Q: What does r2SCAN on HSE06 geometries give for Ti on Ga's site next to a vacancy of Ga in β-Ga2O3 in C2/m (charge +1, spin 1/2, on the Ga site with 4 O at a mean 1.84 Å and the Ga site with 4 O at a mean 1.84 Å, about C2 symmetry, nucleus: Ga with 6 O at 1.92 to 2.10 Å, 1.99 Å from the atom with the most spin, mean of 4 alike) (remark: the ground state is unsure; may be spin-contaminated)?
A: The quadrupole coupling eQVzz/h of ⁶⁹Ga is 11.4 MHz and the net spin on the atom (in its Voronoi cell) is -0.007 electrons.

Q: What does PBEsol on HSE06 geometries give for the zinc–zinc complex (Zn<sub>Ga</sub>–Zn<sub>Ga</sub>) in GaN (charge 0, spin 1, about Cs symmetry, nucleus: Ga with 4 N at 1.93 to 1.95 Å, 1.93 Å from the atom with the most spin) (remark: probably depends on the cell's size; the sign means little, as η is near 1)?
A: The quadrupole coupling eQVzz/h of ⁶⁹Ga is 4.59 MHz.